Computed values

Q: What does r²SCAN+rVV10 give for a dimolybdenum boride (101) [I4/mcm]/gallium antimonide (110) [F-43m] stack?
A: The smallest cross-interface atomic separation is 2.10 Å and the interface dipole potential step ΔV is -0.351 eV.